Relaxed structures from a DFT study of Ta substituting for Ru at the coincidence interface of RuAl(110) with O-terminated α-quartz SiO2(0001)

They can include metastable forms and reference structures, such as a clean host or a free molecule. Learned potentials proposed many of the starting structures, and made any amorphous part.

A periodic cell (Al66O72Ru65Si30Ta), relaxed in r2SCAN with the first 38 atoms held:
234
Lattice="0 8.4365 0 -14.9137 0 0 -0.4803 -0.4658 24.4985" pbc="T T T"
Si -7.204 1.386 21.048
Si -12.244 1.448 21.085
Si -4.684 5.603 21.059
Si -9.737 5.685 21.062
Si -2.287 1.564 21.209
Si -14.626 5.866 21.15
O -5.94 1.934 21.897
O -3.353 5.96 21.913
O -13.342 0.714 22.037
O -10.944 1.733 22.004
O -10.786 4.905 22.041
O -5.75 5.009 22.131
O -13.321 6.007 22.081
O -8.534 6.11 22.073
O -8.107 0.61 22.187
O -1.005 1.626 22.215
O -3.445 1.168 22.319
O -0.766 5.387 22.341
Al -2.356 5.418 23.339
Al -5.171 1.172 23.378
Al -14.395 1.254 23.397
Ru -10.044 3.383 23.498
Ru -6.549 3.363 23.513
Al -11.093 0.989 23.643
Al -8.234 5.227 23.639
Al -11.251 5.661 23.627
Ru -9.485 7.542 23.556
Ru -12.856 7.611 23.581
Ru -3.693 7.573 23.608
Al -8.305 1.555 23.715
Ru -0.801 3.388 23.709
Al -14.129 5.356 23.68
Ru -6.838 7.683 23.672
Al -2.236 1.227 23.808
Ru -3.743 3.349 23.796
Al -5.337 5.646 23.759
Ru -0.823 7.485 23.801
Ru -12.723 3.238 23.884
Ru -6.247 1.727 1.099
Ru -12.247 1.824 1.055
Ru -3.242 5.92 1.104
Ru -9.248 5.967 1.139
Ru -0.342 6.02 1.14
Ru -9.268 1.738 1.182
Ru -0.242 1.709 1.193
Ru -3.339 1.773 1.177
Al -7.776 3.85 1.158
Al -4.852 3.879 1.236
Ru -12.219 5.935 1.178
Ru -6.308 5.976 1.174
Al -10.743 8.058 1.157
Al -4.759 8.066 1.19
Al -1.734 3.831 1.283
Al -13.815 3.905 1.321
Al -10.64 3.886 1.311
Al -13.648 8.071 1.257
Al -7.784 8.079 1.251
Al -1.865 8.115 1.27
Al -13.681 1.745 3.323
Al -7.742 1.74 3.288
Al -1.79 1.747 3.285
Al -10.765 1.757 3.318
Al -4.821 1.764 3.289
Ru -9.23 3.844 3.342
Ru -12.231 3.86 3.343
Ru -6.303 3.878 3.277
Ru -3.291 3.855 3.279
Al -13.725 5.973 3.313
Al -10.728 5.96 3.315
Al -7.797 5.987 3.304
Al -4.754 5.967 3.256
Al -1.8 5.975 3.297
Ru -12.207 8.071 3.305
Ru -9.267 8.09 3.301
Ru -6.263 8.073 3.304
Ru -3.308 8.088 3.299
Ru -0.295 8.078 3.291
Ru -0.3 3.856 3.366
Al -4.768 3.881 5.332
Ru -6.268 1.776 5.414
Ru -3.3 1.761 5.371
Ru -0.288 1.761 5.408
Al -10.787 3.855 5.439
Al -7.735 3.877 5.41
Al -1.845 3.871 5.388
Ru -6.255 5.986 5.379
Ru -3.281 5.999 5.388
Ru -0.318 5.972 5.414
Al -13.762 8.069 5.382
Al -10.703 8.08 5.402
Al -7.776 8.097 5.393
Al -4.772 8.101 5.407
Al -1.78 8.097 5.374
Ru -12.236 1.714 5.49
Ru -9.255 1.776 5.462
Al -13.671 3.865 5.462
Ru -12.229 5.982 5.463
Ru -9.26 5.959 5.454
Al -1.829 1.782 7.416
Al -7.718 6.039 7.444
Al -4.745 6.04 7.45
Al -7.73 1.756 7.518
Al -4.733 1.784 7.529
Ru -6.228 3.877 7.494
Ru -3.352 3.911 7.48
Ru -0.363 3.876 7.456
Al -13.791 5.94 7.501
Ru -12.26 8.052 7.517
Ru -6.261 8.138 7.487
Ru -3.223 8.114 7.485
Al -13.756 1.796 7.564
Al -10.768 1.76 7.592
Ru -9.231 3.872 7.554
Al -10.751 5.956 7.557
Al -1.807 6.016 7.55
Ru -9.311 8.097 7.617
Ru -0.267 8.09 7.572
Ru -12.174 3.847 7.751
Al -4.698 -0.163 9.433
Al -1.888 4.056 9.443
Al -14.056 3.852 9.479
Ru -7.707 4.073 9.521
Ru -9.204 1.734 9.624
Ru -6.191 6.058 9.582
Ru -9.129 6.154 9.586
Ru -13.588 8.209 9.627
Al -7.523 8.195 9.64
Ru -3.132 1.839 9.739
Ru -0.509 1.785 9.68
Ru -6.229 1.868 9.726
Al -4.748 3.887 9.657
Ru -12.365 5.883 9.681
Al -1.788 8.028 9.653
Ru -10.935 8.176 9.672
Ru -0.287 6.014 9.833
Ru -3.402 6.078 9.77
Ru -10.29 3.959 9.941
Ru -12.356 1.952 10.046
Ta -12.29 3.99 11.391
Al -7.729 2.652 11.521
Al -10.754 6.252 11.533
Ru -9.107 7.938 11.518
Al -4.9 6.755 11.607
Al -14.14 1.225 11.73
Al -4.707 1.614 11.706
Al -1.967 5.779 11.748
Al -13.625 6.89 11.735
Al -10.404 1.722 11.839
Al -1.4 2.784 11.754
Al -7.575 5.874 11.757
O -4.767 -0.022 12.63
O -2.257 4.087 12.691
O -7.523 4.296 12.699
O -14.525 -0.243 12.831
O -8.992 2.416 12.899
O -6.31 6.607 12.94
O -12.052 6.789 12.861
O -14.843 2.513 12.966
O -10.484 0.448 13.113
O -4.449 2.638 13.107
O -1.85 6.772 13.169
O -12.768 4.149 13.251
Si -3.446 3.662 13.785
Si -5.782 7.887 13.815
Si -8.435 3.604 13.858
Si -11.287 7.771 13.944
Si -0.869 7.797 13.864
Si -13.948 3.41 14.043
O -6.879 0.517 14.322
O -1.703 0.669 14.344
O -4.217 4.976 14.324
O -9.592 4.51 14.493
O -14.896 4.52 14.723
O -12.406 0.038 14.863
O -10.277 6.969 14.929
O -7.505 2.99 15.024
O -2.671 3.003 15.048
O -13.19 2.508 15.13
O -4.995 7.338 15.111
O -15.085 7.14 15.171
Si -7.121 1.527 15.592
Si -2.102 1.606 15.607
Si -9.703 5.65 15.648
Si -4.52 5.879 15.634
Si -14.677 5.719 15.796
Si -12.417 1.304 15.854
O -13.131 5.77 16.242
O -10.899 1.682 16.263
O -8.223 5.886 16.253
O -5.757 1.664 16.426
O -0.758 1.895 16.447
O -8.339 0.993 16.506
O -3.158 6.064 16.469
O -3.21 0.937 16.576
O -5.683 5.234 16.563
O -10.68 5.143 16.829
O -0.664 5.409 17.09
O -13.279 0.942 17.163
Si -9.722 1.27 17.307
Si -7.098 5.426 17.336
Si -4.581 1.147 17.405
Si -12.142 5.41 17.465
Si -14.77 1.314 17.649
Si -2.178 5.512 17.618
O -4.99 -0.258 18.072
O -10.111 -0.108 18.062
O -7.505 4.043 18.073
O -2.634 4.041 18.078
O -0.528 -0.043 18.183
O -12.677 4.081 18.215
O -9.57 2.481 18.36
O -12.089 6.639 18.51
O -6.997 6.578 18.461
O -4.396 2.216 18.606
O -14.69 2.438 18.805
O -2.216 6.513 18.89
Si -3.556 3.427 19.244
Si -8.577 3.477 19.161
Si -6.023 7.633 19.192
Si -11.112 7.735 19.193
Si -13.657 3.54 19.384
Si -1.307 7.731 19.419
O -6.888 0.404 19.805
O -11.972 0.513 19.8
O -4.524 4.558 19.834
O -9.361 4.724 19.811
O -14.519 4.758 19.994
O -2.243 0.397 20.113
O -7.904 2.672 20.372
O -10.3 7.044 20.395
O -5.211 6.974 20.4
O -2.6 2.944 20.463
O -15.139 7.239 20.505
O -12.798 2.874 20.562

A periodic cell (Al66O72Ru65Si30Ta), relaxed in r2SCAN with the first 38 atoms held:
234
Lattice="0 8.4365 0 -14.9137 0 0 -0.4803 -0.4658 24.4985" pbc="T T T"
Si -7.204 1.386 21.048
Si -12.244 1.448 21.085
Si -4.684 5.603 21.059
Si -9.737 5.685 21.062
Si -2.287 1.564 21.209
Si -14.626 5.866 21.15
O -5.94 1.934 21.897
O -3.353 5.96 21.913
O -13.342 0.714 22.037
O -10.944 1.733 22.004
O -10.786 4.905 22.041
O -5.75 5.009 22.131
O -13.321 6.007 22.081
O -8.534 6.11 22.073
O -8.107 0.61 22.187
O -1.005 1.626 22.215
O -3.445 1.168 22.319
O -0.766 5.387 22.341
Al -2.356 5.418 23.339
Al -5.171 1.172 23.378
Al -14.395 1.254 23.397
Ru -10.044 3.383 23.498
Ru -6.549 3.363 23.513
Al -11.093 0.989 23.643
Al -8.234 5.227 23.639
Al -11.251 5.661 23.627
Ru -9.485 7.542 23.556
Ru -12.856 7.611 23.581
Ru -3.693 7.573 23.608
Al -8.305 1.555 23.715
Ru -0.801 3.388 23.709
Al -14.129 5.356 23.68
Ru -6.838 7.683 23.672
Al -2.236 1.227 23.808
Ru -3.743 3.349 23.796
Al -5.337 5.646 23.759
Ru -0.823 7.485 23.801
Ru -12.723 3.238 23.884
Ru -6.241 1.72 1.1
Ru -12.247 1.818 1.054
Ru -3.24 5.912 1.109
Ru -9.244 5.959 1.139
Ru -0.344 6.012 1.143
Ru -9.263 1.73 1.18
Ru -0.244 1.705 1.194
Ru -3.34 1.766 1.181
Al -7.769 3.844 1.163
Al -4.844 3.872 1.246
Ru -12.217 5.926 1.178
Ru -6.304 5.967 1.179
Al -10.741 8.051 1.159
Al -4.759 8.057 1.195
Al -1.739 3.823 1.292
Al -13.816 3.898 1.325
Al -10.637 3.877 1.316
Al -13.647 8.063 1.258
Al -7.781 8.069 1.256
Al -1.863 8.108 1.274
Al -13.686 1.732 3.313
Al -10.761 1.742 3.3
Al -7.726 1.721 3.273
Al -4.813 1.748 3.304
Al -1.797 1.732 3.284
Ru -9.218 3.827 3.347
Ru -3.289 3.842 3.31
Ru -12.229 3.852 3.347
Ru -6.293 3.862 3.291
Al -10.719 5.943 3.316
Al -4.752 5.95 3.266
Al -13.728 5.96 3.314
Al -7.793 5.97 3.311
Al -1.797 5.963 3.308
Ru -12.205 8.052 3.307
Ru -9.264 8.07 3.307
Ru -6.259 8.054 3.314
Ru -3.309 8.071 3.303
Ru -0.29 8.066 3.296
Ru -0.302 3.845 3.374
Ru -12.233 1.701 5.443
Ru -9.226 1.749 5.422
Ru -6.269 1.742 5.423
Ru -0.304 1.747 5.399
Ru -3.289 1.751 5.392
Al -10.767 3.826 5.441
Al -7.717 3.854 5.437
Al -4.787 3.856 5.384
Al -1.815 3.859 5.441
Ru -6.257 5.963 5.395
Ru -3.279 5.968 5.398
Ru -0.305 5.959 5.428
Al -13.751 8.055 5.396
Al -10.704 8.057 5.417
Al -7.78 8.059 5.407
Al -4.764 8.078 5.419
Al -1.787 8.077 5.37
Al -13.679 3.845 5.471
Ru -9.258 5.924 5.468
Ru -12.222 5.959 5.462
Al -10.702 1.688 7.447
Al -13.78 1.733 7.474
Al -7.737 1.715 7.528
Al -4.737 1.757 7.524
Al -1.803 1.776 7.472
Ru -3.344 3.877 7.507
Ru -0.295 3.859 7.529
Al -13.761 5.92 7.522
Al -7.719 5.982 7.486
Al -4.753 5.994 7.463
Ru -6.267 8.091 7.499
Ru -3.21 8.089 7.485
Ru -9.208 3.832 7.603
Ru -6.282 3.843 7.587
Al -10.744 5.912 7.567
Al -1.803 5.968 7.555
Ru -12.275 8.028 7.562
Ru -9.298 8.044 7.636
Ru -0.302 8.071 7.559
Ru -12.153 3.731 7.782
Al -4.696 8.214 9.421
Al -1.85 3.986 9.458
Ru -9.288 1.663 9.613
Ru -6.2 5.971 9.599
Ru -9.146 6.052 9.636
Ru -6.199 1.805 9.709
Ru -0.35 1.755 9.671
Al -13.986 3.916 9.712
Ru -7.805 3.908 9.7
Al -4.734 3.859 9.688
Ru -12.326 5.852 9.675
Ru -13.66 8.099 9.683
Ru -10.988 8.062 9.727
Al -7.532 8.107 9.659
Al -1.806 8.055 9.679
Ru -3.146 1.814 9.764
Ru -3.388 6.046 9.764
Ru -0.306 6.016 9.788
Ta -12.239 1.837 9.878
Ru -10.345 3.885 9.9
Al -7.771 1.868 11.524
Ru -9.254 7.918 11.472
Ru -12.162 3.578 11.562
Al -10.817 5.96 11.625
Al -4.86 6.761 11.612
Al -4.645 1.591 11.717
Al -1.54 2.576 11.717
Al -1.962 5.679 11.733
Al -7.571 5.974 11.767
Al -14.108 1.112 11.864
Al -13.62 6.281 11.927
Al -10.433 1.85 12.112
O -2.282 4.002 12.648
O -4.632 -0.009 12.664
O -13.613 4.62 12.841
O -7.614 4.609 12.841
O -14.508 8.008 12.831
O -8.843 2.399 12.935
O -11.976 6.646 12.944
O -6.268 6.726 12.885
O -15.01 2.363 13.001
O -10.385 0.357 13.129
O -4.558 2.687 13.075
O -1.832 6.635 13.172
Si -3.482 3.633 13.754
Si -5.699 7.933 13.821
Si -14.131 3.481 13.873
Si -8.363 3.673 13.852
Si -0.852 7.665 13.87
Si -11.252 7.712 13.96
O -6.786 0.581 14.309
O -4.187 4.971 14.325
O -1.712 0.518 14.369
O -9.632 4.392 14.569
O -12.99 2.675 14.734
O -12.369 0.102 14.781
O -15.018 4.326 14.929
O -2.737 2.883 14.977
O -7.397 3.056 15.001
O -10.262 6.923 14.975
O -4.966 7.327 15.121
O -15.065 7.007 15.171
Si -12.378 1.47 15.644
Si -2.13 1.522 15.572
Si -7.08 1.586 15.578
Si -4.48 5.869 15.64
Si -9.685 5.587 15.671
Si -14.676 5.609 15.854
O -10.87 1.773 16.157
O -13.104 5.666 16.218
O -8.188 5.836 16.235
O -8.34 1.05 16.438
O -0.81 1.894 16.412
O -5.749 1.679 16.47
O -3.1 6.045 16.453
O -3.217 0.88 16.582
O -5.633 5.236 16.59
O -13.281 1.187 16.949
O -10.639 5.14 16.893
Si -9.731 1.325 17.233
O -0.609 5.431 17.207
Si -7.067 5.411 17.333
Si -4.569 1.136 17.423
Si -12.119 5.411 17.474
Si -14.748 1.377 17.576
Si -2.149 5.537 17.648
O -10.135 -0.046 18.006
O -4.986 -0.265 18.091
O -7.469 4.037 18.091
O -2.614 4.074 18.12
O -0.395 -0.014 18.174
O -9.567 2.513 18.315
O -12.631 4.108 18.274
O -6.998 6.575 18.453
O -12.103 6.694 18.456
O -4.351 2.207 18.618
O -14.679 2.475 18.756
O -2.205 6.595 18.87
Si -8.572 3.477 19.15
Si -6.03 7.626 19.196
Si -11.1 7.762 19.153
Si -3.545 3.436 19.261
Si -13.654 3.55 19.39
Si -1.239 7.777 19.385
O -6.891 0.398 19.811
O -11.963 0.528 19.791
O -4.533 4.558 19.835
O -9.349 4.716 19.823
O -14.532 4.753 20.005
O -2.181 0.447 20.072
O -10.293 7.033 20.345
O -7.919 2.656 20.365
O -5.221 6.973 20.412
O -2.612 2.963 20.502
O -15.121 7.244 20.501
O -12.827 2.867 20.582

A periodic cell (Al66O72Ru65Si30Ta), relaxed in r2SCAN with the first 38 atoms held:
234
Lattice="0 8.4365 0 -14.9137 0 0 -0.4803 -0.4658 24.4985" pbc="T T T"
Si -7.204 1.386 21.048
Si -12.244 1.448 21.085
Si -4.684 5.603 21.059
Si -9.737 5.685 21.062
Si -2.287 1.564 21.209
Si -14.626 5.866 21.15
O -5.94 1.934 21.897
O -3.353 5.96 21.913
O -13.342 0.714 22.037
O -10.944 1.733 22.004
O -10.786 4.905 22.041
O -5.75 5.009 22.131
O -13.321 6.007 22.081
O -8.534 6.11 22.073
O -8.107 0.61 22.187
O -1.005 1.626 22.215
O -3.445 1.168 22.319
O -0.766 5.387 22.341
Al -2.356 5.418 23.339
Al -5.171 1.172 23.378
Al -14.395 1.254 23.397
Ru -10.044 3.383 23.498
Ru -6.549 3.363 23.513
Al -11.093 0.989 23.643
Al -8.234 5.227 23.639
Al -11.251 5.661 23.627
Ru -9.485 7.542 23.556
Ru -12.856 7.611 23.581
Ru -3.693 7.573 23.608
Al -8.305 1.555 23.715
Ru -0.801 3.388 23.709
Al -14.129 5.356 23.68
Ru -6.838 7.683 23.672
Al -2.236 1.227 23.808
Ru -3.743 3.349 23.796
Al -5.337 5.646 23.759
Ru -0.823 7.485 23.801
Ru -12.723 3.238 23.884
Ru -12.246 1.821 1.049
Ru -6.245 1.719 1.097
Ru -3.244 5.912 1.108
Ru -9.246 5.963 1.14
Ru -0.342 6.014 1.143
Ru -9.264 1.731 1.179
Ru -0.249 1.704 1.189
Ru -3.338 1.765 1.177
Al -7.772 3.846 1.163
Al -4.85 3.87 1.244
Ru -12.219 5.931 1.179
Ru -6.304 5.969 1.178
Al -10.74 8.052 1.161
Al -4.761 8.057 1.196
Al -1.74 3.824 1.289
Al -13.816 3.9 1.322
Al -10.638 3.881 1.314
Al -13.648 8.064 1.258
Al -7.785 8.07 1.26
Al -1.866 8.107 1.274
Al -13.703 1.735 3.287
Al -10.751 1.747 3.298
Al -7.742 1.724 3.277
Al -4.809 1.748 3.282
Al -1.794 1.729 3.29
Ru -9.224 3.838 3.342
Ru -3.292 3.839 3.301
Ru -12.23 3.851 3.342
Ru -6.298 3.859 3.289
Al -10.725 5.949 3.322
Al -4.763 5.947 3.273
Al -13.721 5.96 3.321
Al -7.793 5.972 3.31
Al -1.803 5.96 3.3
Ru -12.208 8.06 3.312
Ru -9.268 8.066 3.315
Ru -6.261 8.056 3.315
Ru -3.313 8.066 3.305
Ru -0.293 8.06 3.296
Ru -0.306 3.846 3.368
Ru -12.275 1.712 5.404
Ru -6.246 1.737 5.39
Ru -3.301 1.736 5.384
Ru -0.285 1.739 5.409
Ru -9.24 1.755 5.43
Al -10.767 3.846 5.43
Al -7.726 3.848 5.434
Al -1.827 3.84 5.42
Al -4.788 3.86 5.375
Ru -6.278 5.959 5.403
Ru -3.277 5.962 5.395
Ru -0.321 5.951 5.421
Al -13.756 8.043 5.401
Al -10.71 8.076 5.43
Al -7.781 8.073 5.419
Al -4.773 8.058 5.424
Al -1.783 8.076 5.372
Al -13.683 3.866 5.456
Ru -9.253 5.938 5.479
Ru -12.213 5.979 5.481
Al -10.85 1.777 7.367
Al -7.66 1.764 7.44
Al -1.81 1.756 7.438
Al -4.752 5.987 7.445
Al -4.744 1.74 7.534
Ru -0.314 3.836 7.5
Ru -3.346 3.855 7.496
Al -13.786 5.93 7.495
Al -7.731 5.987 7.522
Ru -6.276 8.082 7.516
Ru -3.21 8.072 7.484
Al -13.73 1.757 7.552
Ru -9.228 3.847 7.619
Ru -6.264 3.845 7.571
Al -10.72 5.971 7.596
Al -1.804 5.955 7.556
Ru -12.273 8.058 7.582
Ru -0.285 8.074 7.564
Ru -12.175 3.856 7.708
Ru -9.305 8.182 7.726
Al -1.861 3.954 9.445
Al -4.679 8.191 9.417
Ta -9.398 1.477 9.623
Al -13.979 3.784 9.619
Ru -6.166 5.892 9.607
Ru -0.409 1.698 9.671
Ru -6.228 1.771 9.742
Ru -7.809 3.824 9.702
Al -4.714 3.794 9.677
Ru -12.386 5.779 9.672
Ru -9.132 6.059 9.727
Ru -13.667 8.004 9.691
Al -7.406 7.994 9.749
Al -1.792 7.98 9.669
Ru -12.207 1.763 9.787
Ru -3.117 1.766 9.761
Ru -0.316 5.936 9.781
Ru -3.396 6.005 9.759
Ru -11.145 7.905 9.835
Ru -10.388 3.811 9.903
Ru -9.29 8.135 11.444
Ru -12.279 3.546 11.462
Al -7.74 1.994 11.64
Al -10.844 5.853 11.607
Al -4.86 6.757 11.606
Al -4.625 1.563 11.713
Al -1.453 2.595 11.736
Al -1.956 5.66 11.721
Al -7.517 5.848 11.721
Al -14.033 1.101 11.768
Al -13.614 6.266 11.94
Al -10.532 1.963 12.202
O -4.615 -0.026 12.68
O -2.25 3.99 12.66
O -6.317 6.771 12.835
O -14.444 8.001 12.803
O -13.54 4.649 12.892
O -11.9 6.632 12.943
O -14.909 2.369 12.969
O -8.894 2.471 13.011
O -7.641 4.684 12.999
O -10.431 0.419 13.146
O -4.533 2.674 13.061
O -1.797 6.654 13.133
Si -3.463 3.619 13.751
Si -0.806 7.673 13.834
Si -5.722 7.933 13.807
Si -14.06 3.477 13.884
Si -8.402 3.707 13.961
Si -11.241 7.723 13.973
O -1.658 0.53 14.344
O -6.79 0.605 14.298
O -4.18 4.957 14.316
O -9.682 4.402 14.668
O -12.372 0.07 14.814
O -12.937 2.664 14.756
O -14.983 4.296 14.934
O -2.724 2.87 14.979
O -10.207 6.966 14.969
O -7.424 3.056 15.078
O -15.037 6.99 15.132
O -5.014 7.297 15.107
Si -2.102 1.509 15.562
Si -7.071 1.575 15.601
Si -4.49 5.854 15.631
Si -12.355 1.449 15.667
Si -9.682 5.637 15.723
Si -14.663 5.601 15.839
O -10.838 1.737 16.157
O -13.096 5.668 16.226
O -8.171 5.856 16.255
O -0.787 1.882 16.408
O -3.11 6.051 16.439
O -8.308 1.007 16.476
O -5.717 1.664 16.454
O -3.191 0.854 16.564
O -5.626 5.211 16.593
O -13.257 1.19 16.975
O -10.631 5.234 16.959
Si -9.71 1.297 17.248
O -0.615 5.445 17.183
Si -7.053 5.406 17.346
Si -4.539 1.126 17.414
Si -12.134 5.437 17.503
Si -14.734 1.376 17.584
Si -2.152 5.55 17.634
O -10.136 -0.07 18.014
O -4.969 -0.265 18.091
O -7.469 4.034 18.097
O -2.608 4.088 18.116
O -0.382 -0.013 18.179
O -9.56 2.499 18.317
O -12.624 4.114 18.285
O -6.974 6.568 18.465
O -12.155 6.715 18.491
O -4.324 2.207 18.599
O -14.677 2.482 18.756
O -2.205 6.606 18.855
Si -8.574 3.474 19.154
Si -6.014 7.632 19.199
Si -11.113 7.761 19.163
Si -3.536 3.441 19.256
Si -13.652 3.553 19.396
Si -1.237 7.78 19.384
O -6.882 0.403 19.807
O -11.958 0.543 19.786
O -4.532 4.557 19.833
O -9.352 4.714 19.822
O -14.534 4.756 20.002
O -2.18 0.45 20.068
O -10.303 7.03 20.349
O -7.922 2.656 20.37
O -5.209 6.98 20.418
O -2.608 2.964 20.5
O -15.126 7.243 20.504
O -12.831 2.869 20.589

A slab (Al66O72Ru65Si30Ta, net moment 2.8 μB), relaxed in r2SCAN with the first 38 atoms held:
234
Lattice="0 8.4365 0 -14.9137 0 0 0 0 36.77" pbc="T T F"
Si -7.204 1.386 15.148
Si -12.244 1.448 15.185
Si -4.684 5.603 15.159
Si -9.737 5.685 15.162
Si -14.626 5.866 15.25
Si -2.287 1.564 15.309
O -5.94 1.934 15.997
O -3.353 5.96 16.013
O -13.342 0.714 16.137
O -10.944 1.733 16.104
O -10.786 4.905 16.141
O -5.75 5.009 16.231
O -13.321 6.007 16.181
O -8.534 6.11 16.173
O -8.107 0.61 16.287
O -1.005 1.626 16.315
O -3.445 1.168 16.419
O -0.766 5.387 16.441
Al -2.356 5.418 17.439
Al -5.171 1.172 17.478
Al -14.395 1.254 17.497
Ru -10.044 3.383 17.598
Ru -6.549 3.363 17.613
Al -11.093 0.989 17.743
Al -8.234 5.227 17.739
Al -11.251 5.661 17.727
Ru -9.485 7.542 17.656
Ru -12.856 7.611 17.681
Ru -3.693 7.573 17.708
Al -8.305 1.555 17.815
Ru -0.801 3.388 17.809
Al -14.129 5.356 17.78
Ru -6.838 7.683 17.772
Al -2.236 1.227 17.909
Ru -3.743 3.349 17.896
Al -5.337 5.646 17.859
Ru -0.823 7.485 17.901
Ru -12.723 3.238 17.984
O -13.85 2.839 6.516
O -3.94 2.79 6.52
O -1.364 6.989 6.505
O -8.907 2.719 6.586
O -11.407 6.955 6.597
O -6.419 6.984 6.592
O -14.807 1.984 7.496
O -4.861 2.014 7.595
O -12.311 6.102 7.625
O -2.321 6.218 7.552
O -9.784 1.904 7.669
O -7.321 6.194 7.673
Si -13.894 3.19 8.094
Si -8.885 3.176 8.137
Si -3.903 3.24 8.072
Si -6.386 7.44 8.143
Si -1.371 7.438 8.057
Si -11.425 7.354 8.165
O -2.024 0.367 8.549
O -9.603 4.503 8.648
O -4.53 4.61 8.582
O -12.162 0.229 8.693
O -7.047 0.357 8.651
O -14.597 4.506 8.655
O -2.67 2.877 9.045
O -12.681 2.799 9.082
O -7.62 2.885 9.101
O -10.179 7.028 9.141
O -5.139 7.108 9.113
O -0.158 7.075 9.058
Si -2.125 1.498 9.686
Si -14.579 5.693 9.74
Si -4.608 5.717 9.746
Si -12.166 1.428 9.768
Si -7.103 1.506 9.776
Si -9.632 5.644 9.783
O -10.679 1.659 10.346
O -13.098 5.897 10.349
O -0.686 1.807 10.356
O -8.163 5.869 10.414
O -3.164 5.987 10.425
O -5.652 1.749 10.45
O -3.145 0.978 10.831
O -8.156 1.051 10.916
O -5.643 5.191 10.874
O -13.168 1.052 10.992
O -10.644 5.182 10.965
O -0.664 5.326 10.96
Si -4.581 1.187 11.531
Si -9.639 1.252 11.516
Si -7.1 5.387 11.538
Si -14.644 1.339 11.579
Si -12.116 5.462 11.561
Si -2.138 5.508 11.582
O -5.073 8.215 12.143
O -0.335 0.001 12.245
O -7.546 3.987 12.212
O -2.606 4.081 12.176
O -10.071 8.3 12.213
O -12.646 4.135 12.306
O -9.653 2.457 12.591
O -12.093 6.668 12.632
O -4.419 2.253 12.74
O -14.619 2.487 12.719
O -7.03 6.535 12.671
O -2.112 6.603 12.781
Si -8.616 3.459 13.312
Si -3.534 3.455 13.337
Si -6.039 7.633 13.307
Si -11.106 7.739 13.321
Si -13.642 3.555 13.438
Si -1.216 7.783 13.425
O -6.902 0.408 13.913
O -11.974 0.524 13.895
O -4.506 4.581 13.928
O -9.375 4.741 13.912
O -14.522 4.74 14.098
O -2.161 0.431 14.164
O -7.92 2.687 14.529
O -5.181 6.995 14.503
O -10.321 7.054 14.542
O -12.827 2.853 14.633
O -2.597 2.951 14.567
O -0.221 7.22 14.566
Ru -12.733 1.353 19.648
Ru -6.72 1.25 19.701
Ru -3.725 5.444 19.715
Ru -9.724 5.492 19.738
Ru -0.83 5.544 19.744
Ru -0.733 1.234 19.796
Ru -9.741 1.261 19.776
Ru -3.822 1.293 19.785
Al -8.244 3.377 19.76
Al -5.326 3.403 19.849
Ru -12.7 5.443 19.76
Ru -6.783 5.499 19.777
Al -11.22 7.584 19.753
Al -5.239 7.586 19.797
Al -14.319 3.424 19.93
Al -11.105 3.404 19.91
Al -2.23 3.353 19.894
Al -14.138 7.595 19.854
Al -8.261 7.6 19.857
Al -2.346 7.639 19.882
Al -14.184 1.269 21.919
Al -11.241 1.278 21.889
Al -8.214 1.251 21.876
Al -5.291 1.28 21.911
Al -2.282 1.259 21.899
Ru -12.711 3.383 21.923
Ru -9.698 3.367 21.938
Ru -6.779 3.385 21.896
Ru -3.775 3.371 21.921
Al -14.217 5.492 21.898
Al -11.205 5.482 21.898
Al -8.258 5.505 21.904
Al -5.248 5.476 21.874
Al -2.29 5.495 21.918
Ru -12.695 7.594 21.894
Ru -9.748 7.604 21.909
Ru -6.735 7.59 21.917
Ru -3.797 7.598 21.921
Ru -0.778 7.596 21.914
Ru -0.798 3.376 21.973
Ru -12.713 1.255 24.027
Ru -9.73 1.285 24.015
Ru -6.755 1.269 24.024
Ru -3.776 1.27 24.012
Ru -0.789 1.26 24.022
Al -14.172 3.375 24.04
Al -11.237 3.376 24.027
Al -8.212 3.38 24.045
Al -5.293 3.374 24.003
Al -2.29 3.377 24.045
Ru -12.719 5.496 24.02
Ru -9.733 5.467 24.03
Ru -6.742 5.486 24.012
Ru -3.784 5.486 24.016
Ru -0.785 5.494 24.023
Al -14.214 7.595 24.02
Al -11.224 7.594 24.021
Al -8.246 7.593 24.006
Al -2.285 7.593 24.01
Al -5.26 7.598 24.052
Al -8.228 1.247 26.089
Al -14.22 1.289 26.112
Al -11.228 1.251 26.072
Al -5.256 1.256 26.129
Al -2.284 1.269 26.108
Ru -3.831 3.378 26.097
Ru -0.753 3.378 26.128
Al -14.216 5.465 26.113
Al -11.238 5.504 26.072
Al -8.219 5.508 26.086
Al -5.26 5.498 26.132
Al -2.284 5.486 26.109
Ru -3.736 7.595 26.141
Ru -12.62 3.376 26.234
Ru -9.691 3.379 26.233
Ru -6.809 3.376 26.214
Ru -12.8 7.597 26.202
Ru -9.761 7.594 26.161
Ru -6.754 7.596 26.155
Ru -0.777 7.595 26.184
Al -2.323 3.376 27.994
Ru -9.744 1.22 28.166
Ru -12.695 1.307 28.195
Al -14.26 3.377 28.246
Al -5.248 3.377 28.193
Ru -12.696 5.447 28.196
Ru -9.745 5.532 28.163
Al -8.18 7.595 28.237
Al -5.231 7.595 28.162
Ru -6.76 1.287 28.267
Ru -3.733 1.266 28.337
Ru -0.815 1.282 28.298
Ru -6.76 5.467 28.268
Ru -3.733 5.486 28.338
Ru -0.816 5.47 28.299
Al -2.258 7.595 28.26
Ru -8.381 3.376 28.439
Ru -14.287 7.594 28.418
Ta -11.33 7.595 28.359
Ru -11.019 3.378 28.461
Al -5.273 1.26 30.147
Al -5.272 5.491 30.147
Al -14.126 1.159 30.183
Al -8.312 1.357 30.193
Al -2.239 1.991 30.245
Al -2.241 4.759 30.245
Al -8.314 5.397 30.191
Al -14.128 5.59 30.185
Al -11.187 1.359 30.314
Ru -12.775 3.376 30.293
Al -11.187 5.395 30.314
Ru -9.68 7.595 30.282
